Relaxed structures from a DFT study of Ni substituting for Ru at the coincidence interface of RuAl(110) with Ti-terminated TiN(111)

They can include metastable forms and reference structures, such as a clean host or a free molecule. Learned potentials proposed many of the starting structures, and made any amorphous part.

A periodic cell (Al78N63NiRu77Ti84), relaxed in r2SCAN with the first 68 atoms held:
303
Lattice="-2.9827 8.4365 0 -17.8964 -4.2182 0 0.049 0.2962 22.4024" pbc="T T T"
N -12.57 -0.913 18.349
N -15.535 -0.338 18.343
N -14.607 4.693 18.337
N -14.542 -3.151 18.364
N -17.485 -2.55 18.403
N -9.612 -1.518 18.416
N -18.515 0.248 18.357
N -7.617 0.705 18.439
N -10.617 1.309 18.4
N -13.598 1.882 18.378
N -16.556 2.457 18.387
N -19.497 3.048 18.406
N -8.658 3.514 18.415
N -11.647 4.104 18.364
N -3.623 5.074 18.389
N -6.622 5.694 18.447
N -4.571 7.875 18.431
N -4.587 0.071 18.464
N -2.596 2.283 18.455
N -5.631 2.909 18.454
N -9.627 6.313 18.472
Ti -12.896 -2.577 19.523
Ti -15.791 -1.997 19.533
Ti -11.995 2.434 19.497
Ti -0.883 2.808 19.515
Ti -14.958 3.036 19.514
Ti -12.997 5.222 19.54
Ti -4.922 6.165 19.546
Ti -7.98 -0.923 19.558
Ti -10.929 -0.317 19.562
Ti -13.887 0.222 19.587
Ti -2.849 0.608 19.623
Ti -16.855 0.752 19.596
Ti -5.904 1.201 19.615
Ti -8.972 1.828 19.593
Ti -3.946 3.429 19.582
Ti -17.883 3.623 19.553
Ti -7.011 4.033 19.61
Ti -10.038 4.619 19.611
Ti -1.94 5.539 19.564
Ti -7.95 6.827 19.589
Ti -2.895 8.449 19.572
Ru -15.34 4.634 21.64
Ru -18.453 4.808 21.649
Ru -12.335 0.42 21.672
Ru -9.36 0.365 21.673
Ru -15.378 0.53 21.69
Ru -18.414 0.641 21.697
Ru -0.652 0.641 21.748
Ru -12.19 4.625 21.726
Ru -3.452 4.836 21.716
Ru -6.486 0.363 21.788
Ru -9.165 4.659 21.817
Ru -6.302 4.822 21.774
Al -10.859 -1.746 21.929
Al -13.932 -1.593 21.899
Al -17.003 -1.483 21.92
Ru -3.638 0.549 21.852
Al -13.752 2.548 21.922
Al -10.732 2.527 21.921
Al -16.845 2.63 21.941
Al -7.798 2.546 21.99
Al -4.996 2.647 22.024
Al -2.088 2.718 21.974
Al -19.919 2.755 21.967
Al -10.791 6.669 22.092
Al -4.99 6.977 22.1
Al -7.888 6.814 22.215
Al -16.955 -3.952 1.534
Ru -15.448 -1.879 1.534
Ru -12.425 -1.935 1.528
Al -16.936 0.246 1.508
Al -13.911 0.187 1.494
Al -10.91 0.156 1.51
Ru -15.4 2.308 1.543
Al -16.919 4.435 1.489
Al -13.89 4.38 1.505
Al -2.032 4.484 1.543
Ru -9.431 -1.962 1.603
Ru -18.444 -1.841 1.587
Al -7.959 0.174 1.602
Al -2.046 0.269 1.624
Ru -12.387 2.272 1.557
Ru -9.417 2.278 1.6
Ru -6.465 2.312 1.644
Ru -18.426 2.362 1.561
Ru -3.512 2.355 1.631
Al -10.887 4.366 1.599
Al -4.968 4.453 1.622
Ru -3.509 6.6 1.638
Al -5.018 0.219 1.677
Al -7.904 4.405 1.663
Ru -9.442 6.493 1.735
Ru -6.461 6.566 1.74
Al -13.927 -1.904 3.647
Ru -18.421 0.223 3.648
Ru -15.427 0.208 3.611
Ru -12.423 0.194 3.617
Ru -18.406 4.438 3.634
Ru -15.417 4.418 3.621
Al -16.921 -1.892 3.679
Al -10.94 -1.915 3.685
Ru -9.445 0.193 3.676
Ru -6.479 0.203 3.748
Ru -0.512 0.23 3.695
Al -19.895 2.335 3.724
Al -16.92 2.321 3.662
Al -13.921 2.306 3.661
Al -10.927 2.305 3.708
Al -2.011 2.33 3.738
Ru -12.432 4.404 3.667
Ru -9.444 4.413 3.734
Ru -3.488 4.445 3.709
Ru -3.497 0.223 3.753
Al -7.957 2.313 3.76
Al -4.983 2.326 3.775
Ru -6.458 4.432 3.751
Al -10.958 6.523 3.78
Al -7.96 6.537 3.838
Al -4.966 6.55 3.809
Al -16.93 0.193 5.715
Al -13.935 0.208 5.681
Al -10.934 0.223 5.735
Al -16.91 4.419 5.736
Ru -18.395 -1.925 5.817
Ru -15.415 -1.915 5.764
Ru -12.431 -1.894 5.769
Ru -9.463 -1.884 5.84
Al -7.967 0.224 5.834
Al -1.986 0.199 5.837
Ru -18.401 2.297 5.807
Ru -15.436 2.312 5.764
Ru -12.448 2.333 5.781
Ru -9.458 2.341 5.848
Al -19.879 4.411 5.775
Al -13.937 4.432 5.752
Al -10.963 4.441 5.808
Al -4.973 4.423 5.849
Al -1.994 4.407 5.797
Al -4.982 0.213 5.871
Ru -6.478 2.329 5.886
Ru -3.486 2.308 5.873
Al -7.973 4.442 5.854
Ru -6.466 6.539 5.904
Ru -3.47 6.519 5.869
Ru -9.47 6.553 5.899
Al -13.893 -1.911 7.84
Ru -15.434 0.176 7.781
Ru -12.449 0.253 7.78
Al -16.869 -1.963 7.896
Al -10.95 -1.864 7.912
Ru -18.395 0.134 7.898
Ru -0.465 0.148 7.932
Ru -9.476 0.274 7.911
Al -16.926 2.285 7.897
Al -13.989 2.339 7.852
Al -11.003 2.382 7.915
Ru -18.379 4.387 7.882
Ru -15.428 4.432 7.869
Ru -12.474 4.469 7.914
Ru -3.456 0.203 7.99
Ru -6.475 0.252 7.995
Al -19.86 2.257 7.97
Al -4.968 2.31 8.007
Al -1.962 2.257 7.963
Al -7.993 2.367 8.007
Ru -6.488 4.438 7.97
Ru -3.473 4.374 7.958
Ru -9.502 4.476 7.959
Al -4.956 6.502 8.003
Al -10.978 6.594 8.004
Al -7.978 6.563 8.018
Al -13.953 0.225 9.702
Al -16.861 0.057 9.83
Al -11.047 0.375 9.821
Al -19.757 4.325 9.94
Al -16.845 4.394 9.893
Al -14.04 4.496 9.925
Al -1.857 0.079 9.992
Al -4.91 0.218 10.023
Al -7.993 0.355 9.987
Al -1.962 4.264 9.963
Al -5.008 4.419 9.971
Al -11.106 4.515 9.993
Al -8.08 4.495 9.992
Ru -15.233 -1.946 10.065
Ru -12.375 -1.758 10.125
Ru -15.539 2.216 10.148
Ru -12.673 2.382 10.098
Ru -18.253 -2.039 10.169
Ru -9.495 -1.755 10.243
Ru -18.396 2.2 10.206
Ni -3.399 2.225 10.153
Ru -9.638 2.417 10.185
Ru -3.425 6.379 10.215
Ru -6.465 6.53 10.22
Ru -9.502 6.626 10.243
Ru -6.458 2.4 10.266
Ti -12.953 -2.583 12.3
Ti -16.001 -1.991 12.299
Ti -13.886 0.23 12.326
Ti -11.799 2.437 12.305
Ti -14.826 3.023 12.306
Ti -17.894 3.629 12.335
Ti -12.866 5.226 12.321
Ti -1.997 5.733 12.344
Ti -4.979 6.305 12.306
Ti -7.952 6.835 12.321
Ti -7.927 -1.066 12.352
Ti -10.875 -0.458 12.357
Ti -3.057 0.616 12.383
Ti -16.91 0.898 12.373
Ti -5.969 1.192 12.391
Ti -8.843 1.833 12.377
Ti -1.033 2.835 12.361
Ti -3.945 3.452 12.363
Ti -6.874 4.023 12.401
Ti -9.842 4.623 12.415
Ti -3.06 8.466 12.396
N -12.21 0.742 13.443
N -11.238 -2.086 13.475
N -14.269 -1.45 13.452
N -17.262 -0.818 13.485
N -9.243 0.136 13.499
N -1.366 1.169 13.512
N -15.213 1.362 13.471
N -4.314 1.775 13.521
N -18.213 1.982 13.529
N -10.188 2.952 13.549
N -13.178 3.541 13.499
N -2.333 4.011 13.51
N -16.206 4.146 13.462
N -5.272 4.596 13.515
N -19.244 4.772 13.462
N -8.233 5.174 13.532
N -11.218 5.745 13.515
N -6.284 -0.47 13.565
N -7.231 2.364 13.574
N -3.321 6.81 13.554
N -6.298 7.402 13.558
Ti -14.587 -3.135 14.644
Ti -17.564 -2.523 14.69
Ti -9.572 -1.545 14.701
Ti -12.573 -0.931 14.674
Ti -15.572 -0.32 14.672
Ti -18.576 0.3 14.7
Ti -7.614 0.676 14.744
Ti -10.569 1.275 14.691
Ti -13.541 1.862 14.657
Ti -2.649 2.299 14.713
Ti -16.532 2.492 14.681
Ti -5.597 2.889 14.746
Ti -19.524 3.115 14.708
Ti -11.563 4.093 14.724
Ti -14.566 4.7 14.674
Ti -3.636 5.128 14.704
Ti -6.609 5.714 14.722
Ti -9.571 6.297 14.73
Ti -4.632 7.933 14.744
Ti -4.635 0.095 14.762
Ti -8.568 3.501 14.764
N -12.905 -2.605 15.908
N -15.884 -2.004 15.922
N -10.92 -0.391 15.934
N -13.902 0.207 15.911
N -16.881 0.807 15.928
N -11.911 2.414 15.934
N -14.893 3.014 15.916
N -17.874 3.625 15.932
N -12.909 5.235 15.936
N -7.932 -0.99 15.979
N -2.971 0.625 15.989
N -5.947 1.226 16.005
N -8.927 1.821 15.977
N -0.979 2.822 15.953
N -3.962 3.43 15.978
N -6.939 4.044 15.995
N -9.923 4.642 15.98
N -1.971 5.639 15.959
N -4.955 6.25 15.985
N -7.931 6.85 16
N -2.964 8.451 15.96
Ti -14.214 -1.466 17.144
Ti -13.265 3.557 17.149
Ti -11.24 -2.057 17.172
Ti -17.205 -0.874 17.17
Ti -6.28 -0.45 17.237
Ti -9.28 0.165 17.214
Ti -12.26 0.759 17.183
Ti -1.291 1.14 17.226
Ti -15.221 1.345 17.191
Ti -18.195 1.922 17.2
Ti -7.269 2.357 17.239
Ti -10.27 2.962 17.189
Ti -2.312 3.942 17.209
Ti -16.231 4.162 17.155
Ti -5.304 4.566 17.234
Ti -19.193 4.759 17.194
Ti -11.267 5.781 17.223
Ti -3.271 6.754 17.213
Ti -6.267 7.378 17.245
Ti -4.268 1.754 17.272
Ti -8.295 5.194 17.258

A periodic cell (Al78N63NiRu77Ti84), relaxed in r2SCAN with the first 68 atoms held:
303
Lattice="-2.9827 8.4365 0 -17.8964 -4.2182 0 0.049 0.2962 22.4024" pbc="T T T"
N -12.57 -0.913 18.349
N -15.535 -0.338 18.343
N -14.607 4.693 18.337
N -14.542 -3.151 18.364
N -17.485 -2.55 18.403
N -9.612 -1.518 18.416
N -18.515 0.248 18.357
N -7.617 0.705 18.439
N -10.617 1.309 18.4
N -13.598 1.882 18.378
N -16.556 2.457 18.387
N -19.497 3.048 18.406
N -8.658 3.514 18.415
N -11.647 4.104 18.364
N -3.623 5.074 18.389
N -6.622 5.694 18.447
N -4.571 7.875 18.431
N -4.587 0.071 18.464
N -2.596 2.283 18.455
N -5.631 2.909 18.454
N -9.627 6.313 18.472
Ti -12.896 -2.577 19.523
Ti -15.791 -1.997 19.533
Ti -11.995 2.434 19.497
Ti -0.883 2.808 19.515
Ti -14.958 3.036 19.514
Ti -12.997 5.222 19.54
Ti -4.922 6.165 19.546
Ti -7.98 -0.923 19.558
Ti -10.929 -0.317 19.562
Ti -13.887 0.222 19.587
Ti -2.849 0.608 19.623
Ti -16.855 0.752 19.596
Ti -5.904 1.201 19.615
Ti -8.972 1.828 19.593
Ti -3.946 3.429 19.582
Ti -17.883 3.623 19.553
Ti -7.011 4.033 19.61
Ti -10.038 4.619 19.611
Ti -1.94 5.539 19.564
Ti -7.95 6.827 19.589
Ti -2.895 8.449 19.572
Ru -15.34 4.634 21.64
Ru -18.453 4.808 21.649
Ru -12.335 0.42 21.672
Ru -9.36 0.365 21.673
Ru -15.378 0.53 21.69
Ru -18.414 0.641 21.697
Ru -0.652 0.641 21.748
Ru -12.19 4.625 21.726
Ru -3.452 4.836 21.716
Ru -6.486 0.363 21.788
Ru -9.165 4.659 21.817
Ru -6.302 4.822 21.774
Al -10.859 -1.746 21.929
Al -13.932 -1.593 21.899
Al -17.003 -1.483 21.92
Ru -3.638 0.549 21.852
Al -13.752 2.548 21.922
Al -10.732 2.527 21.921
Al -16.845 2.63 21.941
Al -7.798 2.546 21.99
Al -4.996 2.647 22.024
Al -2.088 2.718 21.974
Al -19.919 2.755 21.967
Al -10.791 6.669 22.092
Al -4.99 6.977 22.1
Al -7.888 6.814 22.215
Al -16.952 -3.951 1.533
Ru -15.444 -1.878 1.533
Ru -12.421 -1.933 1.526
Al -16.932 0.247 1.507
Al -13.905 0.189 1.492
Al -10.904 0.158 1.51
Ru -15.395 2.31 1.54
Al -16.914 4.437 1.487
Al -13.884 4.382 1.503
Al -2.029 4.485 1.544
Ru -9.425 -1.959 1.603
Ru -18.441 -1.839 1.587
Al -7.953 0.177 1.604
Al -2.043 0.27 1.625
Ru -12.381 2.274 1.555
Ru -9.412 2.28 1.601
Ru -6.46 2.313 1.647
Ru -18.423 2.363 1.558
Ru -3.508 2.357 1.634
Al -10.88 4.368 1.6
Al -4.965 4.454 1.624
Ru -3.507 6.601 1.637
Al -5.013 0.221 1.68
Al -7.899 4.407 1.666
Ru -9.437 6.496 1.736
Ru -6.458 6.568 1.74
Al -13.918 -1.901 3.644
Ru -18.413 0.226 3.645
Ru -15.416 0.211 3.607
Ru -12.413 0.198 3.616
Ru -18.399 4.442 3.629
Ru -15.406 4.422 3.615
Al -16.914 -1.888 3.679
Al -10.93 -1.91 3.684
Ru -9.436 0.199 3.678
Ru -0.504 0.234 3.694
Al -19.889 2.339 3.716
Al -16.911 2.325 3.654
Al -13.908 2.31 3.653
Al -10.92 2.31 3.708
Al -2.004 2.334 3.742
Ru -12.423 4.41 3.665
Ru -9.435 4.418 3.737
Ru -3.482 4.447 3.712
Ru -6.47 0.208 3.751
Ru -3.487 0.226 3.758
Al -7.947 2.317 3.765
Al -4.973 2.328 3.783
Ru -6.449 4.436 3.757
Al -10.948 6.529 3.782
Al -7.95 6.541 3.841
Al -4.96 6.554 3.808
Al -16.91 0.201 5.702
Al -13.923 0.211 5.679
Al -10.925 0.229 5.738
Ru -15.417 2.32 5.748
Al -16.897 4.424 5.726
Al -13.925 4.44 5.748
Ru -18.384 -1.916 5.82
Ru -15.4 -1.911 5.759
Ru -12.418 -1.888 5.765
Ru -9.452 -1.877 5.839
Al -7.957 0.231 5.835
Al -1.968 0.205 5.843
Ru -18.391 2.308 5.793
Ru -12.439 2.339 5.78
Al -19.87 4.42 5.772
Al -10.954 4.447 5.809
Al -1.983 4.414 5.792
Al -4.967 0.22 5.876
Ru -9.449 2.348 5.851
Ru -6.463 2.335 5.898
Ru -3.469 2.312 5.885
Al -7.959 4.446 5.861
Al -4.954 4.428 5.862
Ru -6.45 6.544 5.911
Ru -3.458 6.526 5.862
Ru -9.457 6.558 5.902
Al -13.875 -1.898 7.833
Ru -15.42 0.182 7.78
Ru -12.44 0.264 7.785
Al -13.988 2.344 7.849
Al -16.848 -1.96 7.888
Al -10.938 -1.853 7.91
Ru -18.36 0.162 7.879
Ru -0.434 0.151 7.943
Ru -9.465 0.283 7.916
Al -19.834 2.265 7.949
Al -16.902 2.295 7.854
Al -10.999 2.39 7.916
Ru -18.36 4.391 7.88
Ru -15.419 4.439 7.862
Ru -12.468 4.473 7.913
Ru -3.436 0.194 7.989
Ru -6.465 0.255 7.992
Al -4.951 2.322 8.027
Al -1.929 2.266 7.984
Al -7.986 2.377 8.011
Ru -6.47 4.449 7.979
Ru -3.431 4.395 7.968
Ru -9.493 4.483 7.96
Al -4.923 6.506 8.007
Al -10.969 6.599 8.005
Al -7.962 6.567 8.022
Al -13.956 0.232 9.703
Al -16.833 0.04 9.816
Al -11.04 0.389 9.825
Al -16.82 4.404 9.886
Al -14.036 4.508 9.92
Al -1.825 0.092 10.009
Al -4.902 0.21 10.023
Al -7.981 0.367 9.988
Al -19.716 4.301 9.961
Al -1.857 4.302 9.96
Al -4.961 4.427 9.975
Al -11.106 4.523 9.992
Al -8.075 4.506 9.991
Ru -15.199 -1.968 10.063
Ru -12.354 -1.743 10.128
Ni -18.334 2.203 10.072
Ru -15.624 2.217 10.146
Ru -12.703 2.386 10.106
Ru -18.188 -2.029 10.171
Ru -9.481 -1.746 10.242
Ru -9.647 2.43 10.19
Ru -3.326 6.403 10.229
Ru -6.424 6.518 10.227
Ru -9.484 6.634 10.242
Ru -3.368 2.249 10.27
Ru -6.482 2.426 10.277
Ti -12.958 -2.582 12.295
Ti -16.014 -1.992 12.284
Ti -13.889 0.228 12.325
Ti -11.807 2.435 12.304
Ti -14.838 3.019 12.296
Ti -17.903 3.636 12.323
Ti -12.873 5.224 12.319
Ti -4.982 6.304 12.326
Ti -7.95 6.831 12.328
Ti -7.928 -1.067 12.351
Ti -10.878 -0.459 12.357
Ti -3.061 0.613 12.385
Ti -16.928 0.887 12.351
Ti -5.959 1.192 12.391
Ti -8.843 1.831 12.376
Ti -1.045 2.826 12.353
Ti -3.956 3.424 12.363
Ti -6.878 4.016 12.399
Ti -9.845 4.62 12.417
Ti -2.021 5.732 12.366
Ti -3.061 8.477 12.41
N -14.272 -1.45 13.449
N -12.214 0.741 13.441
N -16.223 4.145 13.447
N -16.262 -3.661 13.463
N -11.243 -2.088 13.474
N -17.265 -0.818 13.485
N -9.244 0.134 13.498
N -1.374 1.17 13.522
N -15.227 1.357 13.458
N -18.221 1.983 13.491
N -10.193 2.95 13.548
N -13.188 3.539 13.495
N -2.348 4.01 13.513
N -5.284 4.597 13.529
N -8.241 5.171 13.536
N -11.223 5.744 13.513
N -6.285 -0.473 13.565
N -4.313 1.766 13.553
N -7.232 2.36 13.575
N -3.323 6.805 13.561
N -6.301 7.39 13.574
Ti -14.591 -3.134 14.638
Ti -17.562 -2.523 14.69
Ti -9.576 -1.547 14.7
Ti -12.575 -0.932 14.674
Ti -15.574 -0.321 14.667
Ti -18.569 0.309 14.697
Ti -7.615 0.674 14.743
Ti -10.572 1.274 14.69
Ti -13.545 1.862 14.655
Ti -2.644 2.297 14.724
Ti -16.548 2.488 14.664
Ti -19.523 3.112 14.701
Ti -11.57 4.092 14.724
Ti -14.574 4.696 14.67
Ti -3.648 5.13 14.725
Ti -6.619 5.707 14.726
Ti -9.579 6.294 14.731
Ti -4.643 0.083 14.772
Ti -5.61 2.891 14.759
Ti -8.574 3.497 14.765
Ti -4.632 7.931 14.753
N -12.909 -2.607 15.905
N -15.884 -2.003 15.921
N -10.923 -0.392 15.933
N -13.905 0.206 15.908
N -16.883 0.808 15.924
N -11.915 2.413 15.932
N -14.9 3.012 15.91
N -17.875 3.624 15.926
N -12.914 5.233 15.933
N -7.935 -0.992 15.979
N -2.972 0.623 15.994
N -5.95 1.223 16.007
N -8.93 1.819 15.977
N -0.977 2.824 15.954
N -3.966 3.429 15.985
N -6.945 4.041 16
N -9.928 4.64 15.98
N -1.971 5.637 15.957
N -4.959 6.248 15.989
N -7.937 6.848 16.005
N -2.964 8.45 15.961
Ti -14.214 -1.466 17.145
Ti -13.267 3.557 17.148
Ti -11.242 -2.058 17.17
Ti -17.207 -0.874 17.167
Ti -6.283 -0.451 17.24
Ti -9.282 0.164 17.213
Ti -12.263 0.759 17.181
Ti -1.291 1.14 17.23
Ti -15.224 1.346 17.186
Ti -18.197 1.921 17.198
Ti -7.271 2.355 17.241
Ti -10.274 2.962 17.19
Ti -2.313 3.941 17.209
Ti -16.231 4.161 17.153
Ti -5.305 4.564 17.238
Ti -19.195 4.759 17.192
Ti -11.269 5.78 17.223
Ti -3.268 6.755 17.214
Ti -6.265 7.376 17.247
Ti -4.268 1.754 17.272
Ti -8.297 5.193 17.258

A periodic cell (Al78N63NiRu77Ti84), relaxed in r2SCAN with the first 68 atoms held:
303
Lattice="-2.9827 8.4365 0 -17.8964 -4.2182 0 0.049 0.2962 22.4024" pbc="T T T"
N -12.57 -0.913 18.349
N -15.535 -0.338 18.343
N -14.607 4.693 18.337
N -14.542 -3.151 18.364
N -17.485 -2.55 18.403
N -9.612 -1.518 18.416
N -18.515 0.248 18.357
N -7.617 0.705 18.439
N -10.617 1.309 18.4
N -13.598 1.882 18.378
N -16.556 2.457 18.387
N -19.497 3.048 18.406
N -8.658 3.514 18.415
N -11.647 4.104 18.364
N -3.623 5.074 18.389
N -6.622 5.694 18.447
N -4.571 7.875 18.431
N -4.587 0.071 18.464
N -2.596 2.283 18.455
N -5.631 2.909 18.454
N -9.627 6.313 18.472
Ti -12.896 -2.577 19.523
Ti -15.791 -1.997 19.533
Ti -11.995 2.434 19.497
Ti -0.883 2.808 19.515
Ti -14.958 3.036 19.514
Ti -12.997 5.222 19.54
Ti -4.922 6.165 19.546
Ti -7.98 -0.923 19.558
Ti -10.929 -0.317 19.562
Ti -13.887 0.222 19.587
Ti -2.849 0.608 19.623
Ti -16.855 0.752 19.596
Ti -5.904 1.201 19.615
Ti -8.972 1.828 19.593
Ti -3.946 3.429 19.582
Ti -17.883 3.623 19.553
Ti -7.011 4.033 19.61
Ti -10.038 4.619 19.611
Ti -1.94 5.539 19.564
Ti -7.95 6.827 19.589
Ti -2.895 8.449 19.572
Ru -15.34 4.634 21.64
Ru -18.453 4.808 21.649
Ru -12.335 0.42 21.672
Ru -9.36 0.365 21.673
Ru -15.378 0.53 21.69
Ru -18.414 0.641 21.697
Ru -0.652 0.641 21.748
Ru -12.19 4.625 21.726
Ru -3.452 4.836 21.716
Ru -6.486 0.363 21.788
Ru -9.165 4.659 21.817
Ru -6.302 4.822 21.774
Al -10.859 -1.746 21.929
Al -13.932 -1.593 21.899
Al -17.003 -1.483 21.92
Ru -3.638 0.549 21.852
Al -13.752 2.548 21.922
Al -10.732 2.527 21.921
Al -16.845 2.63 21.941
Al -7.798 2.546 21.99
Al -4.996 2.647 22.024
Al -2.088 2.718 21.974
Al -19.919 2.755 21.967
Al -10.791 6.669 22.092
Al -4.99 6.977 22.1
Al -7.888 6.814 22.215
Al -16.953 -3.95 1.531
Ru -15.448 -1.877 1.535
Ru -12.424 -1.933 1.527
Al -16.936 0.248 1.507
Al -13.909 0.189 1.493
Al -10.908 0.158 1.51
Ru -15.399 2.311 1.542
Al -16.918 4.437 1.489
Al -13.89 4.382 1.505
Al -2.034 4.485 1.546
Ru -9.429 -1.96 1.603
Ru -18.444 -1.839 1.588
Al -7.959 0.178 1.598
Al -2.047 0.27 1.625
Ru -12.385 2.274 1.556
Ru -9.416 2.281 1.6
Ru -6.463 2.316 1.647
Ru -18.426 2.364 1.561
Ru -3.511 2.357 1.632
Al -10.885 4.368 1.6
Al -4.968 4.455 1.628
Ru -3.509 6.6 1.641
Al -5.015 0.222 1.678
Al -7.9 4.409 1.666
Ru -9.441 6.496 1.736
Ru -6.461 6.569 1.739
Al -13.925 -1.9 3.646
Ru -18.42 0.227 3.646
Ru -15.423 0.212 3.607
Ru -12.419 0.199 3.616
Ru -18.406 4.442 3.634
Ru -15.415 4.422 3.621
Al -16.922 -1.887 3.682
Al -10.937 -1.91 3.684
Ru -9.442 0.199 3.676
Ru -6.482 0.208 3.741
Ru -0.507 0.234 3.689
Al -19.897 2.336 3.725
Al -16.919 2.325 3.661
Al -13.918 2.311 3.658
Al -10.924 2.311 3.707
Al -2.013 2.333 3.746
Ru -12.431 4.409 3.666
Ru -9.441 4.419 3.733
Ru -3.487 4.445 3.715
Ru -3.494 0.228 3.757
Al -7.951 2.321 3.764
Al -4.979 2.33 3.785
Ru -6.456 4.439 3.757
Al -10.955 6.528 3.782
Al -7.954 6.543 3.841
Al -4.966 6.553 3.812
Al -16.924 0.2 5.704
Al -13.928 0.215 5.678
Al -10.927 0.231 5.737
Al -16.91 4.426 5.738
Ru -18.399 -1.917 5.825
Ru -15.411 -1.908 5.761
Ru -12.427 -1.887 5.766
Ru -9.461 -1.876 5.839
Al -7.962 0.233 5.831
Al -1.977 0.206 5.82
Ru -18.401 2.304 5.804
Ru -15.431 2.319 5.76
Ru -12.445 2.341 5.778
Ru -9.455 2.351 5.847
Al -19.884 4.42 5.776
Al -13.934 4.44 5.752
Al -10.96 4.45 5.805
Al -1.998 4.412 5.795
Al -4.989 0.221 5.852
Ru -6.47 2.335 5.897
Ru -3.483 2.285 5.909
Al -4.968 4.43 5.857
Al -7.965 4.452 5.855
Ru -3.472 6.528 5.871
Ru -9.463 6.562 5.9
Ru -6.463 6.574 5.931
Al -13.889 -1.902 7.835
Ru -15.427 0.188 7.772
Ru -12.441 0.26 7.78
Al -13.984 2.35 7.849
Al -16.865 -1.951 7.889
Al -10.943 -1.854 7.911
Ru -18.378 0.161 7.876
Ru -0.51 0.162 7.93
Ru -9.459 0.28 7.914
Al -16.922 2.307 7.89
Al -10.999 2.386 7.911
Ru -18.39 4.399 7.883
Ru -15.426 4.443 7.868
Ru -12.469 4.477 7.912
Ni -3.456 0.19 7.963
Ru -6.434 0.254 7.989
Al -19.865 2.275 7.967
Al -4.976 2.335 8.02
Al -1.953 2.276 7.98
Al -7.988 2.375 8.005
Ru -3.46 4.383 7.959
Ru -9.501 4.48 7.955
Ru -6.491 4.462 7.972
Al -4.943 6.5 8.003
Al -10.97 6.601 8.001
Al -7.979 6.563 8.015
Al -13.949 0.238 9.698
Al -16.85 0.077 9.815
Al -11.038 0.383 9.82
Al -19.762 4.339 9.937
Al -1.922 4.3 9.95
Al -16.844 4.407 9.888
Al -14.036 4.507 9.922
Al -1.85 0.106 10.008
Al -4.909 0.213 10.011
Al -7.978 0.363 9.981
Al -5.003 4.433 9.969
Al -11.101 4.526 9.992
Al -8.08 4.508 9.989
Ru -15.218 -1.932 10.062
Ru -12.366 -1.747 10.127
Ru -15.537 2.231 10.141
Ru -12.67 2.392 10.095
Ru -18.215 -2.019 10.159
Ru -9.485 -1.746 10.241
Ru -18.392 2.223 10.199
Ru -3.398 2.237 10.232
Ru -9.64 2.428 10.185
Ru -3.431 6.412 10.212
Ru -9.487 6.637 10.234
Ru -6.455 6.557 10.194
Ru -6.487 2.421 10.267
Ti -12.951 -2.584 12.299
Ti -16.004 -1.99 12.291
Ti -7.927 -1.066 12.348
Ti -13.887 0.228 12.323
Ti -11.798 2.435 12.302
Ti -1.041 2.824 12.347
Ti -14.825 3.022 12.304
Ti -3.949 3.428 12.344
Ti -17.892 3.626 12.33
Ti -12.865 5.226 12.32
Ti -4.98 6.301 12.317
Ti -7.954 6.833 12.326
Ti -10.876 -0.46 12.355
Ti -3.065 0.608 12.383
Ti -16.915 0.89 12.367
Ti -5.957 1.192 12.387
Ti -8.84 1.83 12.371
Ti -6.881 4.015 12.399
Ti -9.842 4.621 12.415
Ti -1.999 5.734 12.351
Ti -3.056 8.464 12.402
N -12.211 0.741 13.441
N -11.237 -2.087 13.475
N -14.268 -1.452 13.45
N -17.265 -0.821 13.482
N -9.242 0.134 13.496
N -1.37 1.166 13.511
N -15.215 1.36 13.467
N -4.311 1.768 13.543
N -18.213 1.98 13.525
N -10.189 2.95 13.547
N -13.178 3.54 13.497
N -2.339 4.005 13.503
N -16.206 4.145 13.46
N -5.28 4.595 13.52
N -19.24 4.771 13.46
N -8.238 5.172 13.533
N -11.22 5.745 13.512
N -6.284 -0.471 13.562
N -7.23 2.36 13.573
N -3.323 6.805 13.555
N -6.302 7.39 13.568
Ti -14.587 -3.136 14.642
Ti -17.564 -2.523 14.687
Ti -9.573 -1.546 14.699
Ti -12.573 -0.932 14.673
Ti -15.573 -0.322 14.667
Ti -18.569 0.3 14.702
Ti -7.612 0.675 14.74
Ti -10.568 1.274 14.689
Ti -13.541 1.862 14.655
Ti -2.644 2.297 14.717
Ti -16.533 2.49 14.676
Ti -19.525 3.112 14.706
Ti -11.565 4.092 14.723
Ti -14.566 4.699 14.673
Ti -3.64 5.128 14.71
Ti -6.616 5.71 14.722
Ti -9.576 6.294 14.729
Ti -4.632 7.929 14.747
Ti -4.64 0.084 14.768
Ti -5.604 2.892 14.752
Ti -8.571 3.497 14.764
N -12.906 -2.606 15.907
N -15.883 -2.005 15.921
N -10.921 -0.392 15.933
N -13.902 0.206 15.909
N -16.88 0.806 15.927
N -11.911 2.413 15.933
N -14.894 3.013 15.915
N -17.874 3.624 15.931
N -12.909 5.234 15.935
N -7.933 -0.99 15.978
N -2.971 0.623 15.991
N -5.948 1.224 16.005
N -8.927 1.819 15.976
N -0.977 2.822 15.953
N -3.963 3.429 15.98
N -6.942 4.041 15.997
N -9.925 4.641 15.979
N -1.971 5.636 15.956
N -4.957 6.247 15.985
N -7.934 6.848 16.003
N -2.964 8.45 15.959
Ti -14.213 -1.466 17.144
Ti -13.265 3.557 17.148
Ti -11.24 -2.058 17.171
Ti -17.206 -0.876 17.167
Ti -6.281 -0.45 17.239
Ti -9.281 0.164 17.213
Ti -12.26 0.759 17.182
Ti -1.291 1.14 17.227
Ti -15.222 1.345 17.189
Ti -18.197 1.921 17.197
Ti -7.27 2.355 17.24
Ti -10.272 2.962 17.189
Ti -2.313 3.941 17.207
Ti -16.231 4.162 17.155
Ti -5.304 4.564 17.235
Ti -19.194 4.758 17.193
Ti -11.268 5.78 17.223
Ti -3.269 6.754 17.212
Ti -6.266 7.377 17.246
Ti -4.268 1.754 17.27
Ti -8.296 5.193 17.257
